Calculated properties

According to ωB97M-V//ωB97X-D3(BJ), the gas-phase ion-pair formation e⁻ + GaBr3(SMe2) → GaBr3⁻ + Me2S⁺ + e⁻ (remark: not checked against measurements) has a thermochemical threshold energy at 0 K of 7.63 eV.
According to B2GP-PLYP-D3(BJ)//ωB97X-D3(BJ), the gas-phase ion-pair formation e⁻ + ReO2F2 → ReOF2⁺ + O⁻ + e⁻ (remark: not checked against measurements; a ground state's spin is unsure) has a thermochemical threshold energy at 0 K of 14.16 eV.
At the r2SCAN-D4//ωB97X-D3(BJ) level, the gas-phase ion-pair formation e⁻ + SbCl2(OEt) → SbCl(OEt)⁺ + Cl⁻ + e⁻ (remark: not checked against measurements) shows a thermochemical threshold energy at 0 K of 7.50 eV.
According to ωB97M-V//ωB97X-D3(BJ), the gas-phase dissociative ionization e⁻ + dioxane → C4H7O2 (SMILES [CH]1COCCO1) + H⁺ + 2 e⁻ (parent molecule: 1,4-dioxane) has a thermochemical threshold energy at 0 K of 17.54 eV.
At the B2GP-PLYP-D3(BJ)//ωB97X-D3(BJ) level, the gas-phase electron-impact dissociative ionization GeCl2 + e⁻ → Cl⁺ + GeCl + 2e⁻ (remark: not checked against measurements) shows a thermochemical threshold energy at 0 K of 16.93 eV.
At the PBE0-D3(BJ)//ωB97X-D3(BJ) level, HfHF2⁻ formation by electron attachment to gas-phase HfHF3 with loss of a neutral fluorine atom (remark: not checked against measurements) shows a thermochemical threshold energy at 0 K of 6.17 eV.
At the B2GP-PLYP-D3(BJ)//ωB97X-D3(BJ) level, the gas-phase dissociative electron attachment e⁻ + As(SiMe3)Cl2 → AsCl2 + SiMe3⁻ (remark: not checked against measurements) shows a thermochemical threshold energy at 0 K of 2.00 eV.
At the PBE0-D3(BJ)//ωB97X-D3(BJ) level, the gas-phase dissociative ionization e⁻ + SiH3(NHtBu) → SiH2(NHtBu) + H⁺ + 2 e⁻ (remark: not checked against measurements) shows a thermochemical threshold energy at 0 K of 17.24 eV.
According to CCSD(T)//ωB97X-D3(BJ), the ion-pair process e⁻ + FeF2(CO) → [FeF2]⁻ + [CO]⁺ + e⁻ (gas phase) (remark: not checked against measurements; spin-contaminated) has a thermochemical threshold energy at 0 K of 13.07 eV.
At the r2SCAN-D4//ωB97X-D3(BJ) level, the gas-phase dissociative electron attachment e⁻ + SiF(NH2) → SiF + NH2⁻ (remark: not checked against measurements) shows a thermochemical threshold energy at 0 K of 3.94 eV.
According to PBE0-D3(BJ)//ωB97X-D3(BJ), the gas-phase electron-impact dissociative ionization RuO2I + e⁻ → O⁺ + RuOI + 2e⁻ (remark: not checked against measurements; a ground state's spin is unsure) has a thermochemical threshold energy at 0 K of 18.59 eV.
According to PBE0-D3(BJ)//ωB97X-D3(BJ), GaI2⁻ formation by electron attachment to gas-phase GaHI2 with loss of a neutral hydrogen atom (remark: not checked against measurements) has a thermochemical threshold energy at 0 K of -0.18 eV.
At the PBE0-D3(BJ)//ωB97X-D3(BJ) level, the gas-phase dissociative ionization e⁻ + SnEtCl → SnCl⁺ + C2H5 + 2 e⁻ (remark: not checked against measurements) shows a thermochemical threshold energy at 0 K of 9.28 eV.
At the r2SCAN-D4//ωB97X-D3(BJ) level, Cl-atom loss on electron ionization of gaseous RhOCl2 (products: RhOCl⁺ + Cl + 2 e⁻) (remark: not checked against measurements; a ground state's spin is unsure) shows a thermochemical threshold energy at 0 K of 12.98 eV.
At the B2GP-PLYP-D3(BJ)//ωB97X-D3(BJ) level, the gas-phase dissociative ionization e⁻ + BOCl2 → BOCl + Cl⁺ + 2 e⁻ (remark: not checked against measurements) shows a thermochemical threshold energy at 0 K of 13.83 eV.
At the CCSD(T)//ωB97X-D3(BJ) level, the electron-induced dipolar dissociation of gaseous SbS2 into S⁻ and SbS⁺ (remark: not checked against measurements) shows a thermochemical threshold energy at 0 K of 7.97 eV.